* Ca2AgBiSe4 (P2/m): r²SCAN enthalpy of formation -1.24 eV per atom
* Hf2NbTe6 (P-31m), P-31m order with 33% unlike pairs: rev-vdW-DF2 enthalpy of formation -0.67 eV per atom